Task: estimate the MVS result for RhNbSi (F-43m, #216).
Answer: electron effective mass 0.21 electron masses

Task: estimate the HSEsol result for ordered CuGaSe1.5S0.5 (C2, #5).
Answer: volume 20.6 Å³ per atom

Task: estimate the PBEsol result for Sn3Pb3S4Se2 (P3m1, #156).
Answer: formation energy -0.51 eV per atom

Q: What does HSE06 give for CuNi3 (I4/mmm, #139)?
A: The calculated band gap is 0.00 eV.